DFT results

| compound | symmetry | observed | method | remark | formation energy from the elements [eV per atom] |
|---|---|---|---|---|---|
| Ir1 La1 P2 Pt1 | I-4m2, no. 119 | - | HSE06 | - | -0.97 |
| La1 Lu1 Nb2 O8 | I-4, no. 82 | - | HSE06 | - | -3.24 |
| Ca2 Cu1 La1 | P4mm, no. 99 | - | PET-OMat-S (machine-learned potential) | - | -0.03 |
| Au1 Li1 Lu2 O2 Te2 | P-4m2, no. 115 | - | revTPSS | doubtful: it includes the strain energy of another functional's geometry | -2.00 |
| La5 O9 Y1 | P3m1, no. 156 | - | r²SCAN | - | -3.69 |
| Zr3Ti3Te4 | Amm2 | - | BEEF-vdW | - | -0.58 |
| Hg1 Li1 Mg1 Sb1 | F-43m, no. 216 | - | r²SCAN | - | -0.40 |
| Al1 Ca1 Pt2 Sr1 | Imm2, no. 44 | - | rev-vdW-DF2 | doubtful: it includes the strain energy of another functional's geometry | -0.94 |
| Si1 Zn2 | Fm-3m, no. 225 | - | PBEsol | - | 0.11 |
| Ga1 In1 P1 Sb1 | Cc, no. 9 | - | SCAN | doubtful: it includes the strain energy of another functional's geometry | -0.24 |
| Al2 N4 Sn1 Zn1 | I-4, no. 82 | - | PET-OMAD-S (machine-learned potential) | - | -0.78 |
| Ag1 Pd2 Zn1 | Fm-3m, no. 225 | - | HSE06 | - | -0.44 |
| Ni5Li | P4/mmm | - | PET-OMat-S (machine-learned potential) | - | 0.02 |
| Al1 Pd1 Ti1 | P63/mmc, no. 194 | - | r²SCAN | - | -0.70 |
| ZrTiSi2 | P21/m | - | LDA | doubtful: it includes the strain energy of another functional's geometry | -0.89 |
| TiRh4Zn2Al | P4/mmm | - | HSE06 | doubtful: it includes the strain energy of another functional's geometry | -1.03 |
| Al1 Fe1 Ga1 Rh3 | I4/mmm, no. 139 | - | LDA | - | -0.58 |
| Al1 Ga1 P1 Sb1 | I212121, no. 24 | - | MACE-MPA-0 (machine-learned potential) | - | -0.29 |
| K3TeO3F3 | R3 | - | PBEsol | - | -2.01 |
| Ti3 W5 | Pm, no. 6 | - | LDA | doubtful: it includes the strain energy of another functional's geometry | 0.06 |
| HfNiCu | I4mm | - | MACE-MPA-0 (machine-learned potential) | - | -0.37 |
| WRh | P4/mmm | - | OFR2 | - | -0.16 |
| Sr2MgSb2 | Cmc21 | - | LDA | doubtful: it includes the strain energy of another functional's geometry | -0.96 |
| Tl2AsF5 | I4mm | - | rSCAN | - | -2.05 |
| Cs2 S2 Se2 Sn2 Sr1 | C2/m, no. 12 | - | r²SCAN | - | -1.28 |
| Hg2 Mg1 Te3 | Cmc21, no. 36 | - | MACE-MPA-0 (machine-learned potential) | - | -0.42 |
| Ag1 O2 Sb1 | C2/c, no. 15 | - | PBEsol+D3(BJ) | doubtful: it includes the strain energy of another functional's geometry | -0.86 |
| Au3 S3 Ta1 Te1 | R3m, no. 160 | - | BEEF-vdW | - | -0.33 |
| Mo1 O4 W1 | R3m, no. 160 | - | rVV10 | - | -2.01 |
| Au1 Cu1 In2 S4 | I-4, no. 82 | - | PET-MAD-S 1.6 (machine-learned potential) | - | -0.53 |
| Ca1 O4 W1 | I41/amd, no. 141 | Ca1 O4 W1 (I41/a): formation enthalpy -1645.2 kJ/mol (single crystal, 298 K) | LAK | doubtful: it includes the strain energy of another functional's geometry | -2.91 |
| Be2 Bi1 Sb3 Sn2 | C2, no. 5 | - | PBEsol | - | 0.08 |